First-principles data

tetragonal EuSF (space group P4/nmm) by r²SCAN → maximum atomic magnetic moment μ_max 6.28 μ_B, saturation magnetic polarisation Js 1.32 T, magnitude of the spin polarization at the Fermi level 98 %, ferromagnetic stabilization energy relative to the lowest competing magnetic order 4 meV per magnetic atom
hexagonal ZnZrN2 (space group P63mc) by r2SCAN+rVV10 → volume 12.2 Å3/atom